According to DFT-PBE, a neutral Zr vacancy (VZr) in Zr$_{2}$Ag (#139) (cell size N$_{atoms}$ = 27) (remark: doubtful: the k-mesh, or the interpolation on it, may be too coarse) has a density of states within about 0.4 eV of the Fermi energy of 0.760 states/eV per atom.

At the DFT (LDA) level, hcp Mg shows a density of states within about 0.4 eV of the Fermi energy of 0.338 states/eV per atom.